DFT results

crystal, case, functional, remark, result
freestanding (101)-oriented tetragonal HfO2 (P42/nmc) thin film with a thickness of 6 cation layers, "indexed on a 3.6 × 3.6 × 5.2 Å cell, with 2 H2O taken up on each face, doped with 2 N for O and 1 O vacancy per 45 Å² cell, dopants in the outermost cation layer at the face with the lower vacuum level before doping", r2SCAN+rVV10, not checked against measurements; the doped film is only metastable; sensitive to the arrangement of H; the k-mesh can miss a band edge, ionization energy of the face with the higher pre-doping vacuum level 5.63 eV; ionisation potential at the surface with the lower vacuum level before doping 5.21 eV; E_A at the face with the higher vacuum level prior to doping 2.11 eV; χ at the face whose vacuum level was lower before doping 1.68 eV; computed band-gap energy (counting any surface states) 3.52 eV
unsupported 6-cation-layer slab model of the rutile (P42/mnm) TiO2 (110) surface, "2×1 cell, bare, 1 Zr_Ti per 38 Å² cell, dopants in the outermost cation layer", r2SCAN+rVV10, not checked against measurements; the k-mesh can miss a band edge, "E_vac − E_VBM at the surface closest to the dopants 7.32 eV; IP (far surface) 7.65 eV; EA (surface nearest the dopants) 5.01 eV; electron affinity (E_vac − E_C), far face 5.33 eV; computed band-gap energy (counting any surface states) 2.31 eV"
a free-standing (110) film of 6 cation layers cut from rutile (P42/mnm) TiO2, "2×1 cell, bare, doped with 1 Be for Ti and 1 O vacancy per 38 Å² cell, dopants in the outermost cation layer", r2SCAN+rVV10, not checked against measurements; the k-mesh can miss a band edge, "E_vac − E_VBM at the surface closest to the dopants 7.73 eV; IP (far surface) 7.63 eV; EA (surface nearest the dopants) 5.39 eV; electron affinity (E_vac − E_C), far face 5.29 eV; computed band-gap energy (counting any surface states) 2.34 eV"
free-standing α-PbO2-type (Pbcn) TiO2(110) slab with 4 cation layers, "HF adsorbed on both surfaces at 2 per 35 Å² each, indexed to lattice parameters 4.5, 5.5 and 4.9 Å", r2SCAN+rVV10, not checked against measurements; sensitive to the arrangement of H; the k-mesh can miss a band edge, "average ionization potential of the two surfaces 8.18 eV; depth of the conduction band minimum below the vacuum level, averaged over both faces 4.97 eV; computed band-gap energy (counting any surface states) 3.21 eV"